## Cs₂S₂O₇ in C2/c, #15
HSE06 results
theoretical min. direct gap: 7.13 eV
theoretical band gap in the presence of spin-orbit coupling: 7.13 eV